Ag2HgSnS2Te2 [C2] was studied in r2SCAN, where its ΔHf equals -0.23 eV per atom.
Within r2SCAN+D3(BJ), C22H24Te4 [P-1] is found to have a ΔHf of 0.01 eV per atom.
gallium vanadate (GaVO4) [P1] was studied in PBEsol, where its ΔHf equals -2.15 eV per atom.
ordered Sn1.5Ge0.5Pb5 [R3m] was studied in PBEsol, where its ΔHf equals 0.26 eV per atom.